Crystal & System & Theory & Remark & Bader charge of the reacting Ru atom at the transition state [e] & Bader charge of the reacting C atom at the transition state [e] & Bader charge of the reacting H atom at the transition state [e] \\
\hline
bare Ru(0001) & reaction Ru(EtCp)(dmpd) → C14H19Ru* + H* (by C-H scission; Ru(EtCp)(dmpd) = (2,4-dimethylpentadienyl)(ethylcyclopentadienyl)ruthenium) at a full inhibitor layer of bis(dimethylamino)dimethylsilane (bound by SiMe2(NMe2)2 → SiC6H17N2* + ½ H2; 1.9 per nm²), less one molecule per cell,, 1.57 nm² cell & r2SCAN+rVV10 & an unconfirmed saddle & 0.05 & -0.12 & -0.02 \\